Calculations on the reaction Hf(MeCp)2Me(OMe) → Hf(MeCp)2(OMe)* + Me* (opening one of the surface's Si-Si bonds; Hf(MeCp)2Me(OMe) = methoxo(methyl)bis(methylcyclopentadienyl)hafnium) on Si(100)-(2×1), with one H on each dimer atom (1.18 nm² cell, gas at 10 Pa) with transition-state theory on rev-vdW-DF2//r²SCAN+rVV10 (remark: this method missed its lab check on sticking probabilities; from a constrained structure, not a true saddle; with estimated vibrations) yield a log10 of the rate constant of the reaction from the adsorbed state in s⁻¹ (250 °C) of 0.2.
Calculations on the reaction Si-O + NH3 → Si-NH2 + H-O of one molecule with one Si-O bond in a-SiO2 (one bond chosen as representative, 1.63 Å long, coordination 4 O at the attacked Si and 2 Si at the leaving O, angle at that O 125°) with r²SCAN on r²SCAN+rVV10 geometries (remark: the same calculation in r2SCAN+rVV10 missed its lab check on reaction energies; a learned potential made the glass; other bonds change too) yield a reaction energy (from the free gas and the empty glass, negative if favourable) of 1.18 eV.
Calculations on Zn on Ga's site in InGaZnO4 (space group P2/m) (Ga and Zn ordered in rows, charge 0, spin 1/2, about Cs symmetry, nucleus: O with 1 Ga at 1.94 Å and 3 In at 2.21 to 2.25 Å, 2.73 Å from the atom with the most spin) with r²SCAN on HSE06 geometries (remark: in a test radical the isotropic part was over 25% off the all-electron value) yield an isotropic ¹⁷O hyperfine coupling a of -0.38 MHz and an axial ¹⁷O hyperfine coupling b (A∥ = a + 2b) of -4.00 MHz.
Calculations on thermal ALD of rhodium films on Rh(111) from the β-diketonate precursor Rh(acac)(CO)2 with HCHO as the second reactant (doses: 10 Pa for 2 s then 100 Pa for 10 s, with 5 s purges, acac: acetylacetonate) with a mean-field microkinetic model on rev-vdW-DF2 (worse than guessing on published processes) (remark: this model missed its lab check; the model has no sink for the precursor's carbon, so any that stays limits growth; saturation is unsure, as dense layers rebuild the surface; no growth of Rh, with solid C favoured; that may be false, as this functional puts deposition too far uphill) yield a net Rh growth per cycle (100 °C) of 0.00 atoms/nm² and a net Rh growth per cycle (200 °C) of 0.040 atoms/nm².
Calculations on the ligand transfer F* + Si(CH3)4 → CH3* + SiF(CH3)3, which hands CH3 to a top Hf atom (originally bonded to 5 F and 1 O) on amorphous HfO2 with 6.7×10¹⁴ F atoms/cm² (A = 1.19 nm² per surface cell) with r²SCAN+rVV10 (remark: one patch of a glass that a learned potential made; the surface is metastable, as it has a lower form) yield a Bader charge of the reacting Hf atom at the transition state of 2.78 e, a Bader charge of the reacting F atom at the transition state of -0.84 e, a Bader charge of the reacting Si atom at the transition state of 2.93 e and a Bader charge of the reacting C atom at the transition state of -0.61 e.
With ωB97M-V//r²SCAN+rVV10, we obtain for the reaction La* + 3 F* + 2 CH3COOH(g) → La vacancy + LaF(CH3COO)2(g) + 2 HF(g) at a top La atom (originally bonded to 9 F) on (0001) surface of LaF3 (A = 1.33 nm² per surface cell) (remark: r2SCAN+rVV10 missed its lab check on which materials etch) an overall reaction energy per atom removed of 6.11 eV.
Calculations on the gas-phase dissociative ionization e⁻ + ZnEt(OSiH3) → Zn(OSiH3)⁺ + C2H5 + 2 e⁻ with CCSD(T)//ωB97X-D3(BJ) (remark: not checked against measurements) yield a thermochemical threshold energy at 0 K of 11.83 eV.
With transition-state theory on optB88-vdW//r²SCAN+rVV10, we obtain for the reaction HfCpCl3 → Hf(C5H5)Cl2* + Cl* (HfCpCl3 = trichloro(cyclopentadienyl)hafnium) at a full inhibitor layer of (dimethylamino)trimethylsilane (bound by SiMe3(NMe2) → SiC5H14N* + ½ H2; 2.0 per nm²), less one molecule per cell, on bare W(110) (1.48 nm² cell, gas at 10 Pa) (remark: not checked against measurements; an upper limit; with estimated vibrations) a log10 of the reaction probability per collision (250 °C) of 0.0.
Calculations on a Cl atom (in ClH2Si; bonded to Si) of the adsorbed product of the step Si-H* + SiH2Cl2 → Si-SiH2Cl* + HCl on Si0.5Ge0.5(100)-(2×1):H with one H per dimer atom (areal coverage of 0.82 per square nanometer) with HSE06 ΔSCF on r²SCAN+rVV10 geometries (remark: its lab check passed, but had no case like this; one random arrangement of the alloy; the product may have lower forms) yield a core-level Cl 2p3/2 binding energy (from the vacuum level of the adsorbate-free surface, calibrated to one measured line) of 204.23 eV.
With r²SCAN+rVV10, we obtain for Mo(100) slab, initially bare, with N surface coverage of 1.3 atoms per square nanometre (A = 0.79 nm² per surface cell) (remark: r2SCAN+rVV10's magnetism here may be an artefact) a mean Bader charge (added N bonded to 5 Mo) of -1.43 e and a mean N-Mo bond length (added N bonded to 5 Mo) of 2.148 Å.
With rev-vdW-DF2, we obtain for Ru(chd)(CO)3 adsorbed on Ru(0001) (chd: 1,3-cyclohexadiene) (remark: this method missed its lab check) an adsorption energy (negative if bound) of -3.74 eV and a formation energy (against Ru(s), CH4(g), H2O(g) and H2(g)) of 8.28 eV.
Calculations on a 3-atom W cluster on bare β-Si3N4(0001) (lowest form found, unreacted with the surface) with PBEsol (remark: the same calculation in r2SCAN+rVV10 missed its lab check; the surface is metastable, as it has a lower form) yield a binding energy per atom against isolated adatoms (positive if bound) of 0.19 eV, an energy per atom relative to the bulk metal of 1.53 eV and a binding energy per atom against free atoms (positive if bound) of 7.61 eV.
Calculations on a C atom (bonded to H, 2 C and Hf; one of 5 alike) of intact adsorbed HfCp(NMe2)3 on clean cubic TaN(100) in a distorted geometry (areal coverage of 0.65 per square nanometer) with r²SCAN on r²SCAN+rVV10 geometries (remark: the thin slab distorts; the surface is metastable, as it has a lower form; a bond of the surface opens) yield a Bader charge of C (ground state) of -0.11 e.
Calculations on a surface Al atom (bonded to 3 O, and to C of the adsorbate; 0.4 Å above the adsorbate-free surface's top heavy atom) beside intact adsorbed GaEt3 on bare α-Al2O3(0001) (coverage 0.73 per nm²) with r²SCAN+rVV10 (remark: at best metastable, as a reacted form is lower) yield a shortest bond length Al-O of 1.71 Å, a longest bond length Al-O of 1.79 Å and a bond length Al-C (to the adsorbate) of 2.07 Å.
Calculations on an O atom (neighbours Ga at 1.83 Å (which has 4 O), Ga at 1.89 Å (3 O), Ga at 1.94 Å (5 O); 2.97 Å from the defect) at an O vacancy (charge +1; the missing O was bonded to 3 Ga; nearest metals Ga at 1.8 Å, Ga at 1.9 Å, Ga at 2.5 Å, Zn at 3.1 Å and Ga at 3.4 Å) in a-Ga-Zn-O (cation ratio Ga:Zn = 5:1) with LAK on r²SCAN geometries (remark: not checked against measurements; a learned potential made the glass; this form is never the stable one in HSE06) yield an isotropic ¹⁷O hyperfine coupling of -69.2 MHz, a principal ¹⁷O hyperfine value (smallest in size) of -59.2 MHz, a principal ¹⁷O hyperfine value (middle in size) of -59.4 MHz and a principal ¹⁷O hyperfine value (largest in size) of -89.1 MHz.
With r2SCAN, we obtain for an O atom (bonded to 2 In and 2 Zn; 3.04 Å from the defect) at interstitial H (charge -1; as H on metal; nearest metals In at 1.8 Å, Zn at 2.3 Å, Zn at 2.6 Å, Zn at 2.7 Å and In at 3.2 Å) in a-In-Zn-O (cation ratio In:Zn = 1:1) (remark: not checked against measurements; a learned potential made the glass; usually not the lowest form at this charge; without the cell's charged background, about 0.2 eV higher per unit of positive charge; with the core hole its sign may differ) an initial-state O 1s binding-energy shift (relative to its element's mean in the defect-free film) of 0.22 eV and an initial-state O 1s binding-energy shift (relative to the same atom without the defect) of -0.12 eV.